Simulation summary

Calculations on LiFeF4 (Cmmm) with DFT-PBE (remark: not the ground state) yield a θD from elastic constants of 436.7 K.

Calculations on orthorhombic MoO9W2 (Cmmm, #65) with DFT-r2SCAN yield a θD from elastic constants of 616.4 K.

With PET-MAD-S 1.6 (machine-learned potential), we obtain for Al3GaP4 (Pm) a θD from elastic constants of 504.2 K.

Calculations on rhombohedral O6SiSnZn2 (R3, #146) with SevenNet-l3i5+D3(BJ) (machine-learned potential) yield a θD from elastic constants of 416.7 K.

Calculations on cubic O12Sr4Ti3Zr (Im-3m, #229) with SevenNet-0+D3(BJ) (machine-learned potential) yield a θD from elastic constants of 625.1 K.

With PET-MAD-S 1.6 (machine-learned potential), we obtain for cubic F6KNaNi (F-43m, #216) a θD from elastic constants of 273.4 K.

Calculations on monoclinic GeSi5 (C2/m, #12) with GFN1-xTB (tight binding) yield a θD from elastic constants of 485.0 K.

With MACE-MPA-0 (machine-learned potential), we obtain for orthorhombic ordered Li0.5Na1.5O (Ibam, #72) a θD from elastic constants of 286.0 K.